crystal	space group	functional	incompressibility [GPa]	experiment
Ag	Fm-3m	DFT (r2SCAN)	104	bulk modulus 100 GPa (fcc, commercial purity)